First-principles data

With BEEF-vdW, we obtain for Ti2Ni3 (Cmcm) (remark: doubtful: it includes the strain energy of another functional's geometry) a formation energy per atom of -0.40 eV per atom.
Calculations on trigonal Sc2HfIr2 (P-3m1, #164) with optB88-vdW (remark: doubtful: it includes the strain energy of another functional's geometry) yield a formation energy per atom of -0.93 eV per atom.
With MACE-MPA-0 (machine-learned potential), we obtain for MoPd7Rh (Fmm2) a formation energy per atom of -0.08 eV per atom.
Calculations on AuCu2Zn (I4/mmm) with PBEsol+D3 (remark: doubtful: it includes the strain energy of another functional's geometry) yield a formation energy per atom of -0.19 eV per atom.